[PET-OMAD-S (machine-learned potential)] ZrCuAl5 [P4/mmm]: volume = 16 Å³/atom
[HSE06 hybrid DFT] NaInCl4 [I-4] (remark: doubtful: it relaxed to a cell whose proportions differ from the given one's by over 8%): formation energy per atom = -1.5 eV per atom
[DFT (PBEsol)] Ca2Sb2O7 [P-1]: formation energy per atom = -2.0 eV per atom
[HSE06 hybrid DFT] triclinic Zn2GeSiSb3P [P1, no. 1], on the lattice of Zn2GeSiSb3As: calculated energy gap = 0.8 eV